Relaxed structures from a DFT study of N on O's site near the interface of amorphous HfO2 on amorphous In3GaZn2O8

They can include metastable forms and reference structures, such as a clean host or a free molecule. Learned potentials proposed many of the starting structures, and made any amorphous part.

A periodic cell (Ga10Hf40In30NO159Zn20, charge +2, net moment 1 μB), relaxed in r2SCAN:
260
Lattice="11 0 0 0 11 0 0 0 26.6804" pbc="T T T"
O 4.358 5.741 0.339
In 1.726 9.253 0.259
O 5.077 0.01 0.505
Ga 0.849 4.088 0.741
O 3.469 8.258 0.73
In 9.633 1.84 0.933
O 10.52 5.398 0.91
Zn 5.057 1.876 1.062
O 0.407 7.79 1.133
O 7.003 5.308 1.424
Zn 6.911 7.395 1.428
O 7.425 9.647 1.482
O 8.859 7.339 1.602
In 9.621 9.389 1.779
O 0.595 2.618 1.914
In 4.859 9.502 1.938
O 0.705 10.216 1.902
In 1.887 0.955 1.966
O 1.948 5.053 1.986
In 3.657 6.511 2.113
Zn 7.221 0.43 2.218
In 8.885 5.254 2.318
O 9.248 0.408 2.447
O 3.571 2.164 2.407
Zn 5.904 4.121 2.417
Ga 0.734 6.453 2.404
O 6.416 2.277 2.478
O 9.153 3.195 2.743
O 5.387 7.614 2.769
O 3.132 10.415 2.929
Zn 3.022 3.798 3.28
O 2.114 7.326 3.317
O 4.598 5.015 3.47
O 5.775 10.717 3.504
O 10.515 5.891 3.662
In 1.547 9.245 3.686
Zn 4.242 0.871 3.809
Zn 7.746 2.438 3.9
O 10.274 9.079 3.885
In 0.008 3.394 3.952
O 7.895 5.603 4.226
O 0.707 1.281 4.254
In 9.968 0.126 4.462
In 5.777 6.55 4.638
In 9.248 7.362 4.633
O 8.002 0.651 4.841
O 1.866 3.925 4.799
O 7.29 8.05 4.904
In 6.614 9.901 5.234
O 3.527 1.358 5.488
O 7.041 3.08 5.627
O 9.8 3.653 5.617
O 3.858 6.912 5.687
Ga 8.089 4.632 5.827
O 1.862 9.336 5.755
In 1.554 1.127 6.201
In 2.639 5.259 6.186
O 6.316 5.481 6.349
O 4.761 9.707 6.346
O 10.649 0.033 6.492
O 9.909 7.889 6.54
Ga 3.357 8.476 6.507
In 7.629 1.37 6.787
Zn 5.488 3.577 6.839
Ga 4.29 0.424 6.886
Zn 0.295 9.169 6.924
O 7.456 10.32 7.131
O 5.617 1.56 7.442
O 3.818 4.214 7.507
O 8.818 5.253 7.46
O 1.044 5.526 7.461
In 10.624 3.979 7.588
O 2.767 0.33 7.9
O 0.828 2.226 7.926
O 9.083 2.234 7.936
Ga 9.144 7.006 7.911
Zn 6.321 6.048 8.145
O 2.863 8.095 8.257
In 10.337 0.575 8.546
O 7.531 7.499 8.743
O 6.314 4.089 8.774
O 0.533 9.787 8.823
Zn 1.54 6.71 8.938
In 6.964 9.586 8.963
Zn 2.175 1.911 9.296
O 10.429 7.029 9.258
Zn 5.439 1.276 9.432
In 8.02 3.179 9.451
In 2.674 9.802 9.496
In 4.309 4.423 9.56
O 9.059 9.918 9.59
O 4.994 10.35 9.581
O 10.005 4.253 9.771
O 7.291 1.204 9.873
O 3.997 2.397 9.898
O 5.315 6.413 9.864
O 2.668 5.63 10.237
Ga 10.571 8.792 10.168
O 10.139 1.285 10.534
O 2.196 0.437 10.713
Ga 9.926 5.924 10.748
O 1.305 7.991 10.7
In 7.003 7.092 10.999
O 6.756 9.191 11.147
In 8.466 0.162 11.203
O 1.649 2.96 11.151
In 3.777 7.148 11.159
O 9.073 7.527 11.338
O 8.089 5.189 11.447
In 10.617 3.075 11.537
N 8.046 3.821 11.489
O 3.566 9.137 11.526
Ga 5.173 10.115 11.585
Zn 0.67 0.42 11.863
In 3.514 1.884 11.925
O 10.713 9.681 11.983
O 4.084 4.051 12.089
In 2.064 4.758 12.138
O 10.894 5.203 12.166
O 5.394 0.883 12.269
O 5.474 6.732 12.554
In 1.355 8.353 12.75
O 10.681 1.603 13.105
O 2.629 6.589 13.135
In 9.155 8.703 13.131
O 8.149 10.691 13.148
Ga 5.011 5.067 13.283
Zn 8.072 3.78 13.382
O 2.499 0.941 13.516
O 5.195 9.809 13.637
O 10.75 7.468 13.828
O 6.33 3.985 13.915
O 1.215 3.898 13.97
Zn 5.887 8.024 14.041
O 7.738 7.674 14.128
Hf 6.276 0.426 14.29
Zn 3.353 10.353 14.313
Hf 0.011 5.572 14.425
O 9.272 4.51 14.523
O 2.237 8.752 14.615
Zn 9.697 0.651 14.665
Hf 1.118 1.99 14.72
O 4.305 5.307 14.99
O 5.148 1.924 15.179
O 0.407 10.876 15.288
O 7.978 0.56 15.432
Hf 3.135 7.018 15.353
O 10.396 2.343 15.699
Zn 8.284 6.717 15.66
O 4.892 7.966 15.699
O 1.501 5.907 15.835
Hf 5.737 3.929 15.904
O 5.75 10.702 16.146
O 2.397 2.332 16.232
O 3.041 10.7 16.246
O 10.017 5.968 16.261
O 6.865 5.512 16.425
O 7.451 2.888 16.455
Hf 9.299 3.842 16.534
Hf 1.298 9.735 16.681
Hf 4.265 1.141 16.887
O 7.638 7.97 17.082
O 2.45 7.865 17.244
Hf 5.805 8.94 17.236
Hf 7.783 0.998 17.375
O 4.479 3.469 17.398
O 10.768 8.31 17.386
O 0.172 4.128 17.599
Hf 0.661 6.447 17.686
O 9.465 10.741 17.674
Hf 2.078 3.342 17.919
O 9.255 2.157 18.247
O 8.649 4.723 18.239
O 5.917 1.31 18.292
Hf 7.076 6.053 18.394
Hf 9.028 8.856 18.369
O 5.29 7.415 18.466
O 4.467 9.954 18.513
O 7.206 10.074 18.525
O 1.265 10.701 18.452
O 3.346 1.845 18.684
O 2.191 5.223 18.729
O 0.913 2.178 19.145
Hf 10.494 0.61 19.238
O 5.976 4.804 19.326
Hf 3.601 8.191 19.414
Hf 5.211 3.004 19.472
Hf 10.092 3.729 19.477
O 10.692 5.899 19.517
O 8.348 7.236 19.522
O 1.491 7.749 19.734
O 10.013 9.53 20.007
Hf 2.49 0.695 20.128
Hf 5.895 10.733 20.058
O 6.824 2.433 20.494
O 4.513 1.071 20.741
O 9.825 1.983 20.711
O 8.714 4.531 20.741
Hf 1.54 5.811 20.661
O 3.625 6.616 20.684
O 2.705 9.733 20.75
O 5.067 9.068 20.903
O 0.625 0.21 21.014
O 4.271 3.713 21.146
O 0.494 4.027 21.066
Hf 9.298 6.375 21.169
Hf 0.694 9.095 21.211
O 7.324 10.673 21.4
O 2.293 1.946 21.741
O 0.111 7.008 21.887
Hf 7.496 3.481 21.988
Hf 0.308 2.16 22.107
O 8.026 7.633 22.109
Hf 4.405 5.514 22.239
O 6.42 5.205 22.383
O 2.266 5.653 22.554
Hf 3.902 9.143 22.614
Hf 4.15 2.168 22.67
Hf 8.201 9.545 22.686
O 1.962 8.581 22.835
O 10.218 9.414 22.803
O 4.192 0.043 23.117
O 8.87 5.39 23.094
O 6.195 2.37 23.251
O 8.907 2.625 23.275
O 4.814 7.382 23.281
O 4.041 4.066 23.633
O 0.604 0.684 23.729
O 0.449 3.266 23.827
Hf 7.265 6.595 23.812
Hf 1.358 6.879 23.846
O 7.273 8.656 24.283
O 8.62 10.934 24.265
Hf 9.733 4.214 24.547
O 3.222 1.847 24.567
Hf 7.524 1.714 24.685
Hf 10.512 10.258 24.699
O 6.138 0.194 24.915
O 10.935 5.917 24.912
O 3.747 9.203 24.863
O 5.759 5.796 24.999
O 2.808 6.311 25.069
O 0.586 8.509 25.245
Hf 4.133 0.125 25.261
Hf 1.185 1.901 25.274
O 8.064 3.509 25.505
O 8.404 6.268 25.509
Hf 3.874 4.318 25.606
Hf 4.493 7.384 25.599
Hf 7.281 9.896 26.082
O 10.854 0.573 26.208
O 10.615 3.131 26.201
O 9.291 9.152 26.22
O 5.315 3.147 26.341
O 2.187 3.506 26.294
Zn 6.778 4.697 26.298
Hf 10.035 7.116 26.357
O 2.393 0.312 26.51
O 6.035 8.3 26.576
O 7.922 0.963 26.651

A periodic cell (Ga10Hf40In30NO159Zn20, charge +2, net moment 1 μB), relaxed in r2SCAN:
260
Lattice="11 0 0 0 11 0 0 0 26.6804" pbc="T T T"
O 4.357 5.743 0.321
In 1.725 9.246 0.262
O 5.074 0.001 0.502
Ga 0.837 4.078 0.74
O 3.481 8.265 0.718
In 9.624 1.827 0.94
O 10.504 5.385 0.896
Zn 5.066 1.863 1.082
O 0.409 7.776 1.119
O 7.008 5.295 1.416
Zn 6.903 7.381 1.416
O 7.411 9.66 1.479
O 8.851 7.338 1.575
In 9.613 9.384 1.781
O 0.595 2.603 1.912
O 0.7 10.207 1.898
In 1.89 0.945 1.974
O 1.945 5.059 1.962
In 4.86 9.513 1.958
In 3.653 6.513 2.097
Zn 7.215 0.408 2.303
In 8.886 5.252 2.327
O 3.579 2.145 2.436
Zn 5.91 4.117 2.431
Ga 0.734 6.451 2.405
O 9.236 0.4 2.462
O 6.437 2.275 2.476
O 9.157 3.19 2.749
O 5.383 7.612 2.75
O 3.123 10.406 2.945
Zn 3.023 3.803 3.264
O 2.113 7.335 3.308
O 4.596 5.026 3.457
O 5.762 10.709 3.552
O 10.503 5.915 3.654
In 1.527 9.245 3.7
Zn 4.214 0.852 3.869
Zn 7.745 2.46 3.926
O 10.261 9.08 3.889
In 0.003 3.36 3.972
O 7.892 5.616 4.233
O 0.696 1.253 4.28
In 9.938 0.121 4.489
In 5.757 6.585 4.636
In 9.224 7.368 4.635
O 1.85 3.966 4.754
O 7.988 0.684 4.884
O 7.275 8.093 4.879
In 6.615 9.932 5.317
O 3.511 1.3 5.558
O 7.013 3.11 5.635
O 9.774 3.651 5.618
O 3.824 6.942 5.686
Ga 8.07 4.648 5.849
O 1.823 9.371 5.779
In 1.542 0.999 6.236
In 2.589 5.285 6.169
O 6.316 5.535 6.339
O 4.761 9.697 6.412
O 10.594 0.002 6.52
Ga 3.328 8.496 6.534
O 9.893 7.829 6.55
In 7.628 1.436 6.846
Zn 5.462 3.601 6.842
Ga 4.295 0.409 6.993
Zn 0.241 9.141 6.96
O 7.467 10.372 7.202
O 5.607 1.593 7.462
O 3.787 4.25 7.469
O 8.788 5.18 7.532
O 0.996 5.492 7.458
In 10.617 3.907 7.602
O 0.826 2.169 7.918
Ga 9.143 6.944 7.933
O 2.743 0.251 7.955
O 9.046 2.297 8.03
Zn 6.223 6.121 8.122
O 2.782 8.088 8.26
In 10.251 0.582 8.57
O 6.248 4.151 8.743
O 7.536 7.483 8.735
Zn 1.454 6.691 8.947
O 0.398 9.752 8.864
In 6.989 9.546 9.027
Zn 2.155 1.893 9.309
O 10.409 6.986 9.289
Zn 5.531 1.402 9.472
In 8.03 3.545 9.538
In 4.25 4.459 9.528
In 2.53 9.754 9.546
O 5.13 10.476 9.595
O 8.953 10.059 9.735
O 10.053 4.196 9.83
O 5.23 6.454 9.811
O 3.975 2.428 9.869
O 7.312 1.651 10.055
O 2.612 5.647 10.245
Ga 10.449 8.779 10.255
O 10.3 1.241 10.555
O 2.243 0.443 10.733
O 1.309 8.045 10.717
Ga 9.822 5.889 10.79
In 6.974 6.997 11.003
In 3.727 7.194 11.118
O 1.653 2.962 11.189
O 8.008 5.172 11.166
O 6.66 9.038 11.161
In 8.45 0.462 11.309
O 9.13 7.61 11.316
O 3.568 9.18 11.505
Ga 5.189 10.116 11.545
In 10.63 3.043 11.616
Zn 0.686 0.362 11.806
In 3.547 1.899 11.903
O 4.064 4.054 12.095
In 2.046 4.776 12.134
O 10.72 9.676 12.055
O 5.431 0.882 12.247
O 10.866 5.237 12.202
N 8.533 2.462 12.364
O 5.362 6.748 12.531
In 1.298 8.36 12.793
Zn 8.084 4.297 12.96
In 9.08 8.706 13.117
O 8.043 10.567 13.125
O 10.835 1.491 13.152
O 2.549 6.6 13.19
Ga 4.988 5.085 13.264
O 2.642 0.99 13.568
O 5.221 9.832 13.653
O 6.439 4.162 13.852
O 10.691 7.503 13.898
O 1.222 3.92 13.976
O 7.7 7.515 14.026
Zn 5.882 8.03 13.991
Hf 6.351 0.447 14.2
Zn 3.407 10.347 14.31
Hf -0.001 5.6 14.41
O 9.24 4.59 14.47
O 2.239 8.777 14.649
Zn 9.783 0.684 14.677
Hf 1.226 2.003 14.686
O 4.293 5.303 14.988
O 5.235 1.985 15.133
Hf 3.138 7.009 15.337
O 0.487 10.926 15.345
O 8.052 0.643 15.383
Zn 8.263 6.694 15.629
O 10.474 2.378 15.668
O 4.887 7.995 15.678
Hf 5.791 3.957 15.829
O 1.481 5.943 15.851
O 5.858 10.779 16.141
O 2.478 2.374 16.223
O 9.981 5.947 16.334
O 3.129 10.721 16.26
Hf 9.351 3.806 16.422
O 7.491 2.945 16.491
O 6.835 5.56 16.456
Hf 1.374 9.749 16.664
Hf 4.322 1.222 16.837
O 7.623 8.038 17.014
Hf 5.783 9.016 17.183
Hf 7.784 0.991 17.332
O 2.504 7.863 17.278
O 4.577 3.486 17.377
O 10.801 8.33 17.363
O 0.182 4.118 17.592
O 9.469 10.757 17.649
Hf 0.679 6.47 17.692
Hf 2.092 3.353 17.907
O 9.256 2.174 18.239
O 8.681 4.75 18.207
O 5.931 1.315 18.279
Hf 9.04 8.863 18.313
Hf 6.943 6.188 18.372
O 5.3 7.439 18.449
O 4.478 9.947 18.518
O 7.217 10.082 18.518
O 1.297 10.703 18.452
O 3.373 1.878 18.667
O 2.203 5.222 18.726
O 0.928 2.173 19.121
Hf 10.51 0.589 19.224
O 6.091 4.782 19.326
Hf 3.572 8.199 19.389
Hf 5.24 2.993 19.455
Hf 10.175 3.683 19.476
O 10.68 5.866 19.489
O 8.361 7.218 19.453
O 1.47 7.731 19.714
O 10.017 9.529 19.97
Hf 2.514 0.689 20.095
Hf 5.917 10.728 20.055
O 6.837 2.41 20.49
O 4.525 1.068 20.721
O 9.864 1.955 20.701
O 8.738 4.477 20.686
Hf 1.548 5.804 20.66
O 3.629 6.618 20.661
O 2.712 9.714 20.722
O 5.085 9.069 20.902
O 0.649 0.191 20.999
O 4.291 3.72 21.119
O 0.53 4.005 21.055
Hf 9.29 6.339 21.133
Hf 0.69 9.088 21.199
O 7.343 10.67 21.398
O 2.307 1.934 21.719
O 0.098 6.981 21.857
Hf 7.511 3.475 21.976
Hf 0.33 2.127 22.117
O 8.034 7.611 22.07
Hf 4.41 5.511 22.231
O 6.425 5.2 22.357
O 2.273 5.652 22.541
Hf 3.91 9.138 22.599
Hf 4.16 2.162 22.657
Hf 8.214 9.522 22.667
O 1.965 8.565 22.807
O 10.233 9.399 22.785
O 8.87 5.353 23.047
O 4.193 0.041 23.102
O 6.202 2.363 23.232
O 8.919 2.607 23.257
O 4.82 7.374 23.265
O 4.046 4.061 23.619
O 0.615 0.669 23.723
O 0.454 3.252 23.822
Hf 7.27 6.581 23.794
Hf 1.361 6.875 23.842
O 8.629 10.915 24.241
O 7.288 8.637 24.261
Hf 9.732 4.207 24.54
O 3.227 1.843 24.557
Hf 7.537 1.696 24.662
Hf 10.513 10.245 24.696
O 3.755 9.197 24.844
O 6.14 0.184 24.905
O 10.94 5.905 24.897
O 5.767 5.788 24.984
O 2.812 6.308 25.052
O 0.592 8.499 25.235
Hf 4.135 0.12 25.255
Hf 1.187 1.891 25.278
O 8.049 3.503 25.47
O 8.423 6.239 25.468
Hf 3.867 4.311 25.598
Hf 4.503 7.381 25.59
Hf 7.284 9.896 26.08
O 10.855 0.557 26.199
O 10.604 3.115 26.194
O 9.291 9.144 26.213
O 2.178 3.502 26.287
Zn 6.766 4.673 26.295
O 5.294 3.145 26.357
Hf 10.034 7.104 26.352
O 2.394 0.308 26.505
O 7.941 0.956 26.617
O 6.054 8.285 26.553

A periodic cell (Ga10Hf40In30NO159Zn20, charge +2, net moment 1 μB), relaxed in r2SCAN:
260
Lattice="11 0 0 0 11 0 0 0 26.6804" pbc="T T T"
O 4.342 5.728 0.324
In 1.718 9.239 0.271
O 5.067 10.993 0.502
Ga 0.829 4.073 0.746
O 3.471 8.248 0.718
In 9.615 1.824 0.949
O 10.496 5.378 0.905
Zn 5.053 1.86 1.073
O 0.398 7.768 1.122
O 6.995 5.286 1.422
Zn 6.893 7.375 1.428
O 7.409 9.643 1.476
O 8.843 7.324 1.573
In 9.604 9.371 1.79
O 0.571 2.6 1.912
O 0.688 10.198 1.904
In 1.867 0.942 1.985
O 1.933 5.04 1.985
In 4.851 9.493 1.952
In 3.65 6.492 2.109
Zn 7.208 0.406 2.266
In 8.872 5.246 2.335
O 3.557 2.15 2.408
Zn 5.908 4.103 2.441
Ga 0.725 6.443 2.409
O 9.225 0.39 2.466
O 6.41 2.258 2.497
O 9.132 3.183 2.761
O 5.376 7.597 2.763
O 3.117 10.399 2.927
Zn 3.013 3.787 3.291
O 2.108 7.326 3.299
O 4.591 5.004 3.468
O 5.768 10.697 3.529
O 10.498 5.896 3.664
In 1.53 9.236 3.704
Zn 4.234 0.856 3.811
Zn 7.731 2.426 3.948
O 10.254 9.065 3.892
In 10.983 3.376 3.974
O 7.882 5.595 4.243
O 0.678 1.261 4.255
In 9.935 0.109 4.492
In 5.76 6.549 4.657
In 9.232 7.352 4.668
O 1.846 3.915 4.797
O 7.989 0.665 4.91
O 7.274 8.06 4.888
In 6.617 9.911 5.288
O 3.485 1.333 5.474
O 9.78 3.636 5.641
O 7.032 3.076 5.668
O 3.829 6.886 5.687
O 1.844 9.299 5.768
Ga 8.075 4.628 5.858
In 1.525 1.132 6.21
In 2.603 5.237 6.212
O 4.738 9.686 6.341
O 6.308 5.488 6.372
O 10.637 0.02 6.509
Ga 3.344 8.446 6.523
O 9.9 7.883 6.564
Ga 4.25 0.399 6.87
In 7.618 1.392 6.897
Zn 5.479 3.573 6.859
Zn 0.294 9.155 6.958
O 7.45 10.323 7.176
O 5.565 1.546 7.414
O 3.808 4.205 7.515
O 8.803 5.257 7.485
O 1.01 5.489 7.486
In 10.573 3.945 7.641
O 2.737 0.309 7.898
O 0.82 2.215 7.933
Ga 9.145 7.004 7.947
O 9.051 2.282 8.058
Zn 6.344 6.05 8.172
O 2.842 8.072 8.272
In 10.308 0.56 8.553
O 6.314 4.064 8.804
O 7.539 7.516 8.77
O 0.493 9.753 8.854
Zn 1.48 6.693 8.962
In 6.987 9.622 9.039
Zn 2.171 1.912 9.299
O 10.412 6.974 9.304
Zn 5.395 1.261 9.396
In 2.635 9.79 9.503
In 4.307 4.445 9.562
O 4.95 10.331 9.609
O 7.261 1.121 9.719
In 7.994 3.281 9.667
O 9.05 9.96 9.682
O 10.009 4.19 9.83
O 5.288 6.424 9.841
O 3.995 2.417 9.891
O 2.657 5.637 10.249
Ga 10.525 8.758 10.233
O 10.296 1.21 10.545
O 2.263 0.446 10.723
O 1.342 8.008 10.704
Ga 9.798 5.878 10.801
In 7.01 7.065 11.021
In 3.756 7.205 11.084
In 8.465 0.355 11.21
O 1.671 2.968 11.172
O 6.708 9.14 11.18
O 8.007 5.227 11.25
O 9.148 7.621 11.347
In 10.651 3.037 11.577
O 3.543 9.155 11.626
Ga 5.162 10.116 11.585
Zn 0.715 0.371 11.818
N 8.364 2.745 11.788
In 3.553 1.905 11.918
O 4.084 4.062 12.104
In 2.06 4.782 12.133
O 10.777 9.674 12.05
O 5.451 0.9 12.239
O 10.876 5.211 12.192
O 5.389 6.786 12.546
In 1.361 8.359 12.774
Zn 8.071 4.255 12.989
O 10.813 1.542 13.119
In 9.148 8.745 13.128
O 8.164 10.719 13.126
O 2.559 6.584 13.214
Ga 4.994 5.117 13.268
O 2.624 0.979 13.559
O 5.244 9.863 13.668
O 6.426 4.172 13.875
O 10.732 7.496 13.88
O 1.236 3.915 13.977
Zn 5.882 8.049 14.016
O 7.73 7.656 14.087
Hf 6.341 0.486 14.229
Zn 3.406 10.346 14.318
O 9.251 4.567 14.45
Hf 0.01 5.594 14.399
Zn 9.743 0.684 14.615
Hf 1.2 1.998 14.681
O 2.238 8.78 14.664
O 4.298 5.32 14.997
O 5.219 1.997 15.131
Hf 3.128 7.011 15.348
O 0.45 10.917 15.315
O 8.031 0.641 15.407
Zn 8.272 6.731 15.639
O 10.449 2.367 15.658
O 4.876 8.01 15.687
Hf 5.781 3.978 15.844
O 1.478 5.936 15.86
O 5.827 10.791 16.147
O 2.453 2.373 16.22
O 9.975 5.947 16.314
O 3.101 10.735 16.26
Hf 9.345 3.809 16.415
O 6.839 5.579 16.448
O 7.48 2.954 16.493
Hf 1.348 9.756 16.65
Hf 4.301 1.23 16.842
O 7.607 8.045 17.038
Hf 5.77 9.029 17.195
O 2.483 7.869 17.285
Hf 7.775 1.004 17.352
O 4.549 3.491 17.374
O 10.78 8.332 17.362
O 0.167 4.119 17.586
Hf 0.667 6.475 17.691
O 9.457 10.763 17.66
Hf 2.079 3.358 17.904
O 9.246 2.183 18.243
O 8.673 4.76 18.203
O 5.915 1.327 18.281
Hf 9.029 8.872 18.326
Hf 6.935 6.201 18.372
O 1.28 10.709 18.444
O 5.284 7.447 18.451
O 4.462 9.957 18.523
O 7.204 10.097 18.526
O 3.358 1.881 18.669
O 2.187 5.226 18.727
O 0.916 2.18 19.123
Hf 10.502 0.594 19.229
O 6.078 4.783 19.306
Hf 3.553 8.204 19.39
Hf 5.226 3 19.457
Hf 10.163 3.689 19.477
O 10.665 5.868 19.488
O 8.349 7.223 19.464
O 1.453 7.734 19.718
O 10.004 9.534 19.98
Hf 2.501 0.691 20.097
Hf 5.903 10.733 20.067
O 6.822 2.413 20.494
O 4.51 1.071 20.725
O 9.852 1.96 20.705
O 8.72 4.479 20.682
Hf 1.534 5.807 20.662
O 3.615 6.622 20.661
O 2.698 9.716 20.724
O 5.072 9.073 20.906
O 0.638 0.193 21
O 4.277 3.724 21.118
O 0.514 4.01 21.059
Hf 9.278 6.337 21.138
Hf 0.677 9.09 21.206
O 7.329 10.671 21.409
O 2.295 1.936 21.721
O 0.085 6.982 21.86
Hf 7.503 3.473 21.983
Hf 0.318 2.129 22.122
O 8.024 7.609 22.077
Hf 4.396 5.513 22.232
O 6.412 5.197 22.357
O 2.26 5.654 22.542
Hf 3.899 9.136 22.604
Hf 4.148 2.163 22.661
Hf 8.202 9.521 22.676
O 1.954 8.564 22.81
O 10.221 9.399 22.791
O 8.855 5.343 23.047
O 4.178 0.041 23.105
O 6.191 2.361 23.235
O 8.908 2.602 23.265
O 4.811 7.371 23.265
O 4.033 4.061 23.618
O 0.602 0.669 23.727
O 0.444 3.252 23.825
Hf 7.257 6.575 23.797
Hf 1.349 6.873 23.848
O 7.275 8.631 24.266
O 8.617 10.91 24.253
Hf 9.72 4.202 24.546
O 3.217 1.845 24.561
Hf 7.521 1.693 24.671
Hf 10.504 10.241 24.704
O 3.75 9.192 24.845
O 6.129 0.178 24.907
O 10.928 5.902 24.9
O 5.755 5.783 24.987
O 2.802 6.302 25.053
O 0.585 8.496 25.239
Hf 4.123 0.116 25.258
Hf 1.175 1.887 25.283
O 8.038 3.498 25.478
O 8.412 6.229 25.469
Hf 3.858 4.3 25.599
Hf 4.49 7.373 25.596
Hf 7.274 9.885 26.081
O 10.841 0.555 26.205
O 10.593 3.111 26.195
O 9.282 9.136 26.214
O 5.293 3.132 26.343
O 2.166 3.501 26.289
Zn 6.756 4.672 26.299
Hf 10.021 7.098 26.357
O 2.381 0.301 26.503
O 7.922 0.952 26.632
O 6.042 8.276 26.558
